- CuZn2GaS4 (space group P2221): r2SCAN formation energy per atom -0.84 eV per atom